DFT results

With r2SCAN+rVV10, we obtain for an inhibitor layer of methanesulfonic acid (bound by MeSO3H → CH3SO3* + ½ H2) on clean TiN(100) surface (in-plane cell area 1.78 nm², areal density of 0.6 molecules/nm²) a ⟨d(O–Ti)⟩ for bonds to the surface of 2.15 Å, a mean Bader charge of the largest adsorbed fragment of a molecule of -0.82 e and a μ_cell(inhibited) − μ_cell(uninhibited), positive for the positive end outward of -0.04 e Å.